DFT results

LAK on r²SCAN geometries predicts that an O atom (bonded to 2 In and 2 Zn at 1.86 to 2.22 Å) in melt-quenched amorphous InGaZnO4 (quench rate 3 K/ps) (defect-free quenched configuration #2) (remark: such values missed their lab check; a learned potential made the glass) has a quadrupole coupling C_Q of ¹⁷O of -2.25 MHz.

LAK on r²SCAN geometries gives an O atom (bonded to 2 In, 1 Ga and 1 Zn; 2.71 Å from the defect) at an O vacancy holding one H (charge +1; as H on metal; the missing O was bonded to 1 In, 1 Ga and 1 Zn; nearest metals Ga at 1.7 Å, Zn at 2.1 Å, In at 2.1 Å, In at 3.6 Å and In at 3.8 Å) in a-InGaZnO (In:Ga:Zn = 2:1:1) (remark: such values missed their lab check; a learned potential made the glass) a quadrupole coupling C_Q of ¹⁷O of -1.53 MHz.

HSE06 on r²SCAN geometries gives an O atom (bonded to 1 In, 2 Ga and 1 Zn; to 1 In and 2 Ga without the defect; 3.07 Å from the defect) at an O vacancy (charge 0; the missing O was bonded to 1 In and 2 Ga; nearest metals In at 1.6 Å, Ga at 1.7 Å, Ga at 2.1 Å, Ga at 3.5 Å and Ga at 3.7 Å) in a-InGaZnO (In:Ga:Zn = 1:2:1) (remark: such values missed their lab check; a learned potential made the glass) a quadrupole coupling C_Q of ¹⁷O of 3.43 MHz.